We ran DFT-r2SCAN on SiC (P3m1) and found that its energy relative to the P63mc structure is 1.00 meV/atom.